Computed values

When the gas-phase dissociative ionization e⁻ + AlHMe2 → AlMe2⁺ + H + 2 e⁻ is calculated with B2GP-PLYP-D3(BJ)//ωB97X-D3(BJ) (remark: not checked against measurements), the thermochemical threshold energy at 0 K is 9.64 eV.
We ran PBE0-D3(BJ)//ωB97X-D3(BJ) on the gas-phase ion-pair formation e⁻ + Ru(EtCp)Et(CO)2 → Ru(EtCp)Et(CO)⁻ (rearranged) + CO⁺ + e⁻ (remark: not checked against measurements) and found that its thermochemical threshold energy at 0 K is 14.96 eV.
When the gas-phase dissociative ionization e⁻ + AlH3(PMe3) → AlH3⁺ + PMe3 + 2 e⁻ is calculated with ωB97M-V//ωB97X-D3(BJ) (remark: not checked against measurements), the thermochemical threshold energy at 0 K is 11.44 eV.
When dissociative ionization of gaseous BOF into BO + F⁺ + 2 e⁻ by electron impact is calculated with r²SCAN-D4//ωB97X-D3(BJ) (remark: not checked against measurements), the thermochemical threshold energy at 0 K is 24.28 eV.
We ran B2GP-PLYP-D3(BJ)//ωB97X-D3(BJ) on dissociative ionization of gaseous PdOBr into PdO + Br⁺ + 2 e⁻ by electron impact (remark: not checked against measurements) and found that its thermochemical threshold energy at 0 K is 14.25 eV.
When the gas-phase ion-pair formation e⁻ + SnMe3(OMe) → SnMe2(OMe)⁺ + CH3⁻ + e⁻ is calculated with B2GP-PLYP-D3(BJ)//ωB97X-D3(BJ) (remark: not checked against measurements), the thermochemical threshold energy at 0 K is 9.39 eV.
When the gas-phase dissociative ionization e⁻ + InMe(NHMe) → In(NHMe)⁺ + CH3 + 2 e⁻ is calculated with PBE0-D3(BJ)//ωB97X-D3(BJ) (remark: not checked against measurements), the thermochemical threshold energy at 0 K is 7.99 eV.
We ran r²SCAN-D4//ωB97X-D3(BJ) on the gas-phase dissociative ionization e⁻ + WCl5(NEtMe) → WCl4(NEtMe) + Cl⁺ + 2 e⁻ (remark: not checked against measurements) and found that its thermochemical threshold energy at 0 K is 15.60 eV.
When dissociative ionization of gaseous BCl2(OH2) into BCl(OH2) + Cl⁺ + 2 e⁻ by electron impact is calculated with CCSD(T)//ωB97X-D3(BJ) (remark: not checked against measurements; a ligand is only loosely held, with no true bond), the thermochemical threshold energy at 0 K is 16.40 eV.
We ran PBE0-D3(BJ)//ωB97X-D3(BJ) on the gas-phase ion-pair formation e⁻ + 1-C4H8 → CH3CH2CHCH⁺ (rearranged) + H⁻ + e⁻ (parent molecule: 1-butene) (remark: not checked against measurements) and found that its thermochemical threshold energy at 0 K is 11.16 eV.
When the gas-phase ion-pair formation e⁻ + SnCl(OMe) → Sn(OMe)⁺ + Cl⁻ + e⁻ is calculated with PBE0-D3(BJ)//ωB97X-D3(BJ) (remark: not checked against measurements), the thermochemical threshold energy at 0 K is 7.10 eV.
When the gas-phase dissociative electron attachment e⁻ + CuCl(PF3) → Cu(PF3)⁻ + Cl is calculated with PBE0-D3(BJ)//ωB97X-D3(BJ) (remark: not checked against measurements), the thermochemical threshold energy at 0 K is 3.54 eV.
When the gas-phase dissociative electron attachment e⁻ + RhCp(C2H4)(CO) → Rh(C2H4)(CO)⁻ + Cp is calculated with PBE0-D3(BJ)//ωB97X-D3(BJ) (remark: not checked against measurements), the thermochemical threshold energy at 0 K is 2.00 eV.
We ran B2GP-PLYP-D3(BJ)//ωB97X-D3(BJ) on the gas-phase dissociative electron attachment e⁻ + RhI(CO)3 → RhI(CO)2⁻ + CO (remark: not checked against measurements) and found that its thermochemical threshold energy at 0 K is -1.02 eV.
When the gas-phase dissociative ionization e⁻ + ZnHCl → ZnH⁺ + Cl + 2 e⁻ is calculated with r²SCAN-D4//ωB97X-D3(BJ) (remark: not checked against measurements), the thermochemical threshold energy at 0 K is 12.71 eV.
When the gas-phase dissociative ionization e⁻ + Mg(NMe2)(OH) → Mg(OH) + NMe2⁺ + 2 e⁻ is calculated with ωB97M-V//ωB97X-D3(BJ) (remark: not checked against measurements; a ground state's spin is unsure; the ion is taken intact, though it has a lower isomer), the thermochemical threshold energy at 0 K is 11.72 eV.
We ran r²SCAN-D4//ωB97X-D3(BJ) on the gas-phase dissociative ionization e⁻ + Si(iPr)Cl2 → SiCl2 + iPr⁺ + 2 e⁻ (remark: not checked against measurements) and found that its thermochemical threshold energy at 0 K is 9.22 eV.
We ran PBE0-D3(BJ)//ωB97X-D3(BJ) on gas-phase CO⁺ formation via e⁻ + Pt(C2H4)(CO)2 → Pt(C2H4)(CO) + CO⁺ + 2e⁻ (remark: not checked against measurements) and found that its thermochemical threshold energy at 0 K is 15.51 eV.
We ran r²SCAN-D4//ωB97X-D3(BJ) on the gas-phase dissociative electron attachment e⁻ + BH2(OiPr) → BH2⁻ + OiPr (remark: not checked against measurements; a ground state's spin is unsure) and found that its thermochemical threshold energy at 0 K is 5.27 eV.
We ran r²SCAN-D4//ωB97X-D3(BJ) on the gas-phase dissociative ionization e⁻ + Zn(NHMe)2 → Zn(NHMe) + NHMe⁺ (rearranged) + 2 e⁻ (remark: not checked against measurements) and found that its thermochemical threshold energy at 0 K is 9.21 eV.
We ran PBE0-D3(BJ)//ωB97X-D3(BJ) on the gas-phase dissociative ionization e⁻ + SnMe3Cl → SnMe3 + Cl⁺ + 2 e⁻ (remark: not checked against measurements) and found that its thermochemical threshold energy at 0 K is 17.20 eV.
We ran PBE0-D3(BJ)//ωB97X-D3(BJ) on the gas-phase ion-pair formation e⁻ + AcOnBu → CH3CH2CH2CH2O⁻ + CH3CO⁺ + e⁻ (parent molecule: butyl acetate) (remark: not checked against measurements) and found that its thermochemical threshold energy at 0 K is 9.58 eV.
When the gas-phase dissociative electron attachment e⁻ + Fe(C4H6) → Fe⁻ + 1,3-C4H6 (ligand: butadiene) is calculated with PBE0-D3(BJ)//ωB97X-D3(BJ) (remark: not checked against measurements), the thermochemical threshold energy at 0 K is 0.95 eV.
We ran PBE0-D3(BJ)//ωB97X-D3(BJ) on gas-phase OH⁺ formation via e⁻ + IrF3(OH) → IrF3 + OH⁺ + 2e⁻ (remark: not checked against measurements) and found that its thermochemical threshold energy at 0 K is 16.22 eV.